amorphous Al2O3 between TiN(001) electrodes with 5.2 more O per nm², O atom (bonded to 4 Al at 1.84 to 2.18 Å; 2.9 Å from the defect's centre; 5.0 Å into the amorphous Al2O3 from the electrode's outer plane) at an O vacancy (2.1 Å into the amorphous Al2O3 from the electrode's outer plane) in a stack by LAK ΔSCF on r2SCAN geometries (remark: atoms' shifts narrowly missed their lab check; one small model of the interface; the stack has a lower, rebuilt form; the shift's zero is unsure by a few tenths of an eV) => O 1s CLS vs. the mean BE 3–5.5 Å from the metal in defect-free a-Al₂O₃ 1.79 eV
rutile GeO2 (P42/mnm), F on O's site next to Sb on Ge's site, charge 0, atom: O with 2 Ge at 1.82 to 1.86 Å and 1 Sb at 2.05 Å, 2.1 Å from the defect by HSE06 ΔSCF on r2SCAN geometries (remark: such values missed their lab check) => O 1s core-level binding energy shift from the defect-free crystal -0.74 eV
Al₂SbAs (#115), chromium at the aluminum position, atomically ordered alloy by r2SCAN+rVV10 => Bader charge of the Cr atom in charge state +1 0.91 e, Bader charge of the Cr atom in charge state 0 0.91 e, Bader charge of the Cr atom in charge state -1 0.81 e
low quartz (silica), aluminum at the silicon position neighboring gallium at the silicon position, charge -1, spin 1/2, about C1 symmetry, nucleus: O with 1 Al at 1.82 Å and 1 Ga at 1.90 Å, with the most spin by r2SCAN on HSE06 geometries (remark: in a test radical the isotropic part was over 25% off the all-electron value) => isotropic part of the ¹⁷O hyperfine tensor -98.4 MHz, axial component of the ¹⁷O hyperfine tensor, (A∥ − A_iso)/2 -127 MHz
4H-silicon carbide (#186), vanadium at the silicon position neighboring interstitial hydrogen, at a cubic (k) Si lattice site, total spin moment 1 μB in the -1 charge state and 2 μB in the -2 charge state by DFT-HSE06 (remark: such values missed their lab check) => spectral width of the emission at T = 0 K (h⁺ capture, initial q = -2) 0.42 eV
rutile SnO2 (P42/mnm), Ru on Sn's site, charge 0, spin 1, about D2h symmetry, nucleus: O with 3 Sn at 2.05 to 2.06 Å, 3.81 Å from the atom with the most spin, mean of 4 alike by r2SCAN on HSE06 geometries (remark: in a test radical the isotropic part was over 25% off the all-electron value) => isotropic part of the ¹⁷O hyperfine tensor -0.78 MHz, axial component of the ¹⁷O hyperfine tensor, (A∥ − A_iso)/2 -0.36 MHz
zinc-blende CdTe (F-43m), vacancy of Cd next to interstitial H, charge +1, Cs symmetry, local vibrational mode: the 2nd highest of 3 found about its light atoms, a bend or wag of H across its bond to Te by DFT-r2SCAN => change in harmonic wavenumber upon deuteration at the defect's H site -108.7 cm-1, harmonic isotopic frequency ratio ω_H/ωD (D substituted for the H atom of the defect) 1.399
H-transfer step from adsorbed CHC(C)OH to the Ir(100) surface, CHC(C)OH* → CHC(C)O* + H* by RPBE//rev-vdW-DF2 => barrier height from the adsorbed reactant to the transition state 1.38 eV
cobalt disilicide (CoSi₂) (#225), randomly distributed Sb_Si substitutional defects, 2.9 defects per 100 lattice sites, i.e. 4% of the Si sublattice, static lattice, directionally averaged by LDA + Kubo-Greenwood on PBEsol geometries (remark: the extrapolation to zero broadening is over 20% unsure) => residual (zero-temperature) resistivity 3.5 μΩ·cm, ρ_res/c (c = defect concentration) 1.2 μΩ cm per % of sites
regular O atom near the interface of SiO2 on Si0.5Ge0.5(001) strained to Si, 0.3 Å into the Si0.5Ge0.5 from interface 1, total charge +1, reaction: H in a bond of the channel → H on the interface's O by r2SCAN + harmonic transition-state theory (remark: one path at one site in one model; more than one step, with one saddle converged; only H's modes are counted; no tunnelling; not checked against measurements) => forward H/D kinetic isotope effect at 125 °C 2.7, forward H/D kinetic isotope effect at 400 °C 1.9, kr,H/kr,D at 125 °C 5.6, kr,H/kr,D at 400 °C 2.8
aluminum nitride (AlN), germanium at the aluminum position neighboring a nitrogen self-interstitial, charge -1, spin 1/2, about Cs symmetry, nucleus: N with 3 Al at 1.87 to 1.89 Å and 1 Ge at 1.96 Å, 1.96 Å from the atom with the most spin, mean of 2 alike by DD-PBE0 on HSE06 geometries (remark: this charge is never the stable one) => isotropic part of the nitrogen-14 hyperfine tensor 51.2 MHz, ¹⁴N anisotropic hyperfine constant b (A∥ = a + 2b) 6.01 MHz, CQ(¹⁴N) 1.37 MHz, ∫(ρ↑ − ρ↓) dV over the atom's Voronoi cell 0.127 electrons
initially bare amorphous HfO₂, with O replaced by 2 Br at 2.5 per nm², recoil ejection of Hf from the surface, Hf pushed directly away from the surface along its normal, 3 Hf-O and 4 Hf-Br bonds holding it, 1.62 Å beneath the uppermost atom, 1.19 nm² cell at 0 K by r2SCAN+rVV10 on r2SCAN geometries (remark: not checked against measurements; a learned potential made the glass) => ΔE for removal of neutral Hf to infinity (all atoms frozen) 21.87 eV
an adlayer of CN on Al-terminated D023-ZrAl3(110), 1.47 nm² cell by optB88-vdW//rev-vdW-DF2 (remark: not checked against measurements; the surface itself rearranges; at best metastable in rev-vdW-DF2; lies above a mixture of thinner and denser layers in rev-vdW-DF2) => average formation energy per adsorbate at a coverage of 5.4 nm⁻², relative to gas-phase CH₄, NH₃ and H₂ 1.92 eV
amorphous InGaZnO4 (cooled at 270 K/ps), Ga atom (bonded to 4 O; to 5 O without the defect; 2.31 Å from the defect) at an O vacancy with one H 3.0 Å away (charge -1; as H on metal; the missing O was bonded to 1 In, 1 Ga and 1 Zn; the metals nearest to the vacant site are Zn at 1.6 Å, In at 2.0 Å, Ga at 2.5 Å, Zn at 3.1 Å and Zn at 3.5 Å) by HSE06 on r2SCAN geometries (remark: such values missed their lab check; a learned potential made the glass; it may ionize in a larger cell; metals trap two of the electrons, and in HSE06 such forms are almost never as stable as charge +1; includes a lasting rearrangement of the glass) => ⁷¹Ga QCC (C_Q) 26.7 MHz
aqueous [Ba(C₅H₇O₂)(H₂O)₇]⁺ ion, distorted capped square antiprismatic, singlet, ligand bound by 2 carbonyl O; ligand, in any protonation state: acetylacetonate by B3LYP-D4/C-PCM with no outer waters => highest harmonic frequency 3848 cm-1
F-decorated O vacancy close to the interface of Al₂O₃ on Ge(001), located 0.4 Å into the amorphous Al₂O₃ film from interface 1, the upper (001) germanium surface by DFT-HSE06 (remark: one site in one model; shallow levels aren't counted; includes a wider rearrangement of the stack; its depth differs with its charge) => stable charge state at the Ge VBM 1 e, equilibrium defect charge for the Fermi level at EC of Ge -1 e
an O vacancy holding one H in amorphous In-Sn oxide (In:Sn = 5:1), mean over sites by DD-PBE0 (remark: a learned potential made the glass; not checked against measurements) => reaction energy of H₂ gas with the vacancy to fill it, per H atom, charge 0 empty and +1 filled, Fermi level at the conduction band edge (CBM), negative if favorable -0.66 eV, reaction energy of H₂ gas with the vacancy to fill it, per H atom, charge +2 empty and +1 filled, Fermi level at the conduction band edge (CBM), negative if favorable 0.12 eV
tetragonal lead titanate (#99), gold at the titanium position by G0W0 from r2SCAN + r2SCAN relaxation energies (remark: spin-orbit coupling matters here, and is left out; less sure for a partly filled d or f shell; a charge may not be stable; the host's gap is unsure; not converged with the cell's size; not checked against measurements) => (0/+1) CTL above the VBM 0.55 eV, (-1/0) CTL above the VBM 0.39 eV
the reaction H2O* + I* → HI* + OH* on Pt(111) by harmonic transition-state theory on optB88-vdW//rev-vdW-DF2 (remark: the same calculation in rev-vdW-DF2 missed its lab check on barriers; probably too high; no saddle, and the path may rise further) => log₁₀(k1/s⁻¹), forward step, per site with θ = 1 for each adsorbed reactant, T = 200 °C -8.7, log₁₀(k1/s⁻¹), forward step, per site with θ = 1 for each adsorbed reactant, T = 300 °C -4.9, log₁₀(k1/s⁻¹), forward step, per site with θ = 1 for each adsorbed reactant, T = 400 °C -2.3
gas-phase protolytic ligand exchange between Al(CH₃)₂Cl and (CH₃)₃CNH₂ forming Al((CH₃)₃CNH)(CH₃)Cl and CH₄ by ωB97X-D3(BJ) => ΔS‡ (298 K, 1 bar, singlet path, vs. separated reactants) -185.2 J/(mol K), zero-point energy correction to the activation enthalpy from separated reactants (singlet pathway) -4.5 kJ mol⁻¹
one F atom replacing one O atom in amorphous In-Zn oxide (In:Zn atomic ratio 1:3), average over sites by DFT-HSE06 (remark: a learned potential made the glass; not checked against measurements; some sites trap no further electrons; some of its traps are shallow in r2SCAN, and may ionise in a larger cell) => (-1/+1) CTL below the CBM -1.33 eV
bixbyite yttrium oxide, silicon at the yttrium position neighboring zirconium at the yttrium position, charge -2, C1 symmetry, local vibrational mode: the only one found about its light atoms, mainly a stretch of O-Si by DFT-r2SCAN => fraction of the mode's kinetic energy on one O atom 1.77 Å from the defect Si atom 0.56, fraction of the mode's kinetic energy localized on the defect's Si atom 0.18
gas-phase dissociative electron attachment e⁻ + BMe2(SiMe3) → BMe2 + SiMe3⁻ by CCSD(T)//ωB97X-D3(BJ) (remark: not checked against measurements) => thermodynamic threshold energy at 0 K 2.74 eV
β-Si3N4(0001) with 6.0 OH and 6.0 NH per nm², Zr atom (in C8H25N4Zr; bonded to 4 N, and to O of the surface) of reacted Zr(NMe2)4 (turned into C8H25N4Zr (with H from the slab, on O)), coverage 0.67 per nm² by r2SCAN+rVV10 (remark: the surface is metastable, as it has a lower form; other products may be lower) => shortest Zr–N bond 2.02 angstrom, largest bond length d(Zr–N) 2.38 angstrom, adsorbate–surface Zr–O bond length 2.16 angstrom, height h above the top non-H atom of the adsorbate-free slab 2.1 angstrom
Si(110) with a single hydrogen atom chemisorbed on each first-layer silicon atom, etch step (*Si)(*SiH)2Si(OH) + H2O2(g) → (*Si)(*SiH)Si(OH)2 + *SiH(OH) (H2O2 breaking the Si-Si chain bond), in-plane cell area of 1.25 nm² by r2SCAN+rVV10 => shorter newly formed Si-O bond length in the product 1.65 angstrom, equilibrium length of the longer new Si-O bond in the product 1.68 angstrom
surface reaction SiH₂I₂_ad → SiH₂I_ad + I_ad on Si-terminated WSi₂(112) (tetragonal phase) in the presence of 8.0 coadsorbed Cl per nm², A = 1.24 nm² by rev-vdW-DF2 (remark: this method missed its lab check on clean surfaces' barriers; the surface itself rearranges; the layer rearranges into a higher form than its reference, and a lower one may exist; the layer has a lower arrangement that the search missed; counts from the reactant's rearranged layer; the top may be too high, as its layer is in a higher form than the reactant's; may include a further rebuilding of the surface; no saddle, and the path may rise further) => E_max(proposed path) − E(separately adsorbed products) 2.80 eV
rutile titanium dioxide (#136), mercury at the titanium position, spin-polarized, total moment 1 μB at charge state -1 and 0 μB at charge state -2 by DFT-HSE06 (remark: one charge is never the lowest (negative U); depends on the cell's size; such values missed their lab check) => structural relaxation energy of the q = -1 state from the atomic positions of the q = -2 state 0.84 eV, mean number of phonons emitted (Huang–Rhys factor) on relaxing in charge state -1 from the charge -2 geometry 25, effective phonon energy ħΩ in charge state -1, along the -1/-2 configuration coordinate 27 meV, structural relaxation energy of the q = -2 state from the atomic positions of the q = -1 state 0.93 eV, mean number of phonons emitted (Huang–Rhys factor) on relaxing in charge state -2 from the charge -1 geometry 28, effective phonon energy ħΩ in charge state -2, along the -1/-2 configuration coordinate 27 meV
aluminum antimonide (AlSb), platinum at the aluminum position by r2SCAN+rVV10 => d_min(Pt–Sb), q = +1 2.58 angstrom, distance of the Pt atom from the lattice site, charge +1 0.18 angstrom, d_min(Pt–Sb), q = -2 2.58 angstrom, distance of the Pt atom from the lattice site, charge -2 0.06 angstrom
LaF3(0001), reaction La(NH2)2* + F* + NH3(g) → La(NH2)3* + HF(g) at a top La atom (originally bonded to 9 F), 1.33 nm² cell by rev-vdW-DF2//r2SCAN+rVV10 (remark: not checked against measurements; a state may be metastable) => energy change on ligand uptake 1.75 eV
Sn/1T-SnS₂ monolayer (single adatom) by rev-vdW-DF2 (remark: the same calculation in r2SCAN+rVV10 missed its lab check on metal adatoms) => adatom adsorption energy, E_ads = E(slab+atom) − E(slab) − E(atom) -2.866 eV
Si–O bond breaking by H2O in the presence of assisting H₃PO₄ in aqueous solution for Si(C₂H₅)(OH)₂–OSiH₃, a cluster model of a low-k film or silane monolayer, associative attack at 1 molar etchant, with 3 more water molecules included explicitly by ωB97M-V/SMD//B3LYP-D4 (remark: this method missed its lab check) => ΔG of the product complex vs. separated reactants (25 °C) 39.5 kJ mol⁻¹
Cu_W substitutional defect at the coincidence-site interface of tetragonal-phase WSi₂(110) and Ta-terminated WC-structured TaN(0001), interfacial solute density of one atom per 0.71 nm², 4:9 surface cells in coincidence at 0.2°, TaN side strained by 3.1% and 2.3% by DFT-r2SCAN (remark: not checked against measurements; an idealized interface, with no sites tried inside the TaN) => E_seg at the most stable segregation site, relative to a substitutional site in bulk WSi₂ (negative if bound) -2.44 eV